Computed values

Task: estimate the r²SCAN result for MoRhIr₄ in Cmmm, #65.
Answer: unscreened Drude plasma energy 6.08 eV, smallest eigenvalue of the unscreened plasma frequency tensor 4.86 eV, plasmonic FOM (−Re ε/Im ε) at 633 nm 0.35, solar energy absorption of an opaque layer 26 %, luminous transmittance T_lum for a 10 nm thin film 8 % and width of the photon-energy range with hyperbolic dispersion 0.00 eV

Task: estimate the r²SCAN result for ordered YMg₀.₈Zn₀.₂ in P4/mmm, #123.
Answer: Y–Zn nearest-neighbor distance 3.13 Å and Y–Mg nearest-neighbor distance 3.28 Å

Q: What does r²SCAN+rVV10 give for BaLaI₅ in P2₁/m, #11?
A: The V/N is 44.1 Å³ per atom.

Q: What does r²SCAN+rVV10 give for Mn₂B₂C₁₀O₁₁Br₂ in C2/c, #15?
A: The net magnetic moment μ is 0.00 Bohr magnetons per atom.

Task: estimate the r²SCAN+U result for Ba₄Mn₃HfO₁₂ in R3̄m, #166.
Answer: shear elastic modulus 69.3 GPa, E-modulus 178 GPa, Poisson's ratio σ 0.28, volumetric mass density 6.75 g cm⁻³, bulk modulus (K) 135 GPa and universal anisotropy index (5G_V/G_R + K_V/K_R − 6) 0.55

Q: What does r²SCAN give for K₆Si₂O₇ in P2₁/c, #14?
A: The theoretical band-gap energy is 4.26 eV.

Q: What does r²SCAN shifted to the HSE06 gap give for CaPuO₂(SeO₃)₂ in P1̄, #2?
A: The refractive index at 589 nm at 22° to the c axis is 1.94, the 589 nm refractive index along an indicatrix axis inclined at 17° to a is 1.99 and the refractive index at 589 nm in a direction 21° from the b axis is 2.06.

Q: What does r²SCAN give for La₃Ru₂Zn₉ in Immm, #71?
A: The volume-normalised absorption cross-section of a small spherical particle in water over 400–700 nm is 18 μm²/μm³ and the volume-normalised absorption cross-section of a small spherical particle in water over 700–1350 nm is 4.3 μm²/μm³.

Q: What does r²SCAN+rVV10 give for Rb₂BeSiSe₄ in Fddd, #70?
A: The electron effective mass for density of states calculations is 2.3 m₀, the effective density of states in the conduction band at 300 K is 8.8e+19 cm^-3, the CB1–CB2 separation is 0.00 eV, the hole eff. mass is 1.3 m₀, the hole density-of-states effective mass is 1.9 m₀ and the effective density of states in the valence band at 300 K is 6.4e+19 cm^-3.

Task: estimate the r²SCAN result for Ba₃Rh₂In₄ in C2/m, #12.
Answer: n(Ba 5p) per atom summed over filled states 5.9, occupied Ba 5p band center relative to the Fermi level -13.86 eV, n(Rh 4d) per atom summed over filled states 8.6, occupied Rh 4d band center relative to the Fermi level -1.92 eV, n(In 5s) per atom summed over filled states 1.4 and occupied In 5s band center relative to the Fermi level -5.33 eV

Task: estimate the r²SCAN+rVV10 result for C29H28O4 in I-4.
Answer: electron effective mass for density of states calculations 9.4 m₀, effective density of states in the conduction band at 300 K 7.2e+20 cm^-3, CB1–CB2 separation 0.16 eV, hole eff. mass 14 m₀, hole density-of-states effective mass 13 m₀ and effective density of states in the valence band at 300 K 1.2e+21 cm^-3

Task: estimate the r²SCAN+rVV10 result for CaCdSnCl₆ in P3̄1c, #163.
Answer: average QTAIM charge of Ca 1.60 e, average QTAIM charge of Cd 1.23 e, average QTAIM charge of Sn 1.40 e and average QTAIM charge of Cl -0.70 e

Task: estimate the r²SCAN result for Ni₂As₃ in R3̄c, #167.
Answer: optical reflectivity R at 450 nm 59 %, optical reflectivity R at 550 nm 60 %, optical reflectivity R at 633 nm 60 % and optical reflectivity R at 650 nm 61 %

Task: estimate the r²SCAN+U result for rutile molybdenum dioxide in P4₂/mnm, #136.
Answer: principal component of the electric field gradient at the molybdenum site 10.7 ×10²¹ V/m², Mo quadrupolar asymmetry parameter η_Q 0.96, abs(C_Q) for Mo 5.69 MHz, position of the highest-frequency peak in the molybdenum NQR spectrum 1.51 MHz, principal component of the electric field gradient at the oxygen site 1.02 ×10²¹ V/m² and O quadrupolar asymmetry parameter η_Q 0.49

Q: What does r²SCAN give for PdAu₆Al₂ in C2/m, #12?
A: The stiffness coefficient c44 is 36.1 GPa, the stiffness coefficient c55 is 28.8 GPa, the stiffness coefficient c66 is 44.4 GPa, the stiffness coefficient c15 is 6.1 GPa, the stiffness coefficient c25 is 1.4 GPa and the stiffness coefficient c35 is 3.9 GPa.

Task: estimate the r²SCAN result for Am₂O₂S in P3̄m1, #164.
Answer: Am–O nearest-neighbor distance 2.35 Å and Am–S nearest-neighbor distance 2.94 Å